DFT results

1. InGaB₂As₄ [P1, No. 1], +1.5% biaxial strain in the (001) plane, other dimensions held: evGW0@r2SCAN calculated min. direct gap 0.518 eV
2. Na₂PtS₂ [Immm, No. 71]: optPBE-vdW directional harmonic mean hole mass ⟨1/m_h*⟩⁻¹ 1.219 m0
3. LiVSe₂ [R3m, No. 160]: PBEsol Debye temperature Θ_D from the average sound velocity 386.4 K
4. W₅Se₈ [C2/m, No. 12]: PET-MAD-S 1.6 (machine-learned potential) bulk elastic modulus 93 GPa